DFT results

| compound | symmetry | functional | result |
|---|---|---|---|
| Au1 In1 Zn1 | F-43m | DFT (r2SCAN) | calculated band-gap energy 0.00 eV |
| La2ScIr4Si3 | P-4m2 | DFT (r2SCAN) | closest Ir–Si contact distance 2.43 Å; closest Sc–Ir contact distance 2.62 Å; closest La–Ir contact distance 3.16 Å |
| Al1 N1 O1 Zn1 | Pca2_1 | DFT (r2SCAN) | hydrostatic pressure coefficient of the energy gap 26.9 meV/GPa; calculated ∂Eg/∂(ln V) -3.67 eV; calculated aV (lowest direct gap) -3.66 eV; K 137 GPa |
| Ba4PtAg2 | C2/m | DFT (r2SCAN) | free-carrier plasma frequency 2.30 eV; Fermi velocity vF (rms) 3.74 ×10⁵ m/s; electrical resistivity times electron MFP 37.8 ×10⁻¹⁶ Ω m²; lowest plasma frequency ωp 1.93 eV; Drude plasma energy (maximum over directions) 2.59 eV; ρ × λ (best axis) 30.3 ×10⁻¹⁶ Ω m² |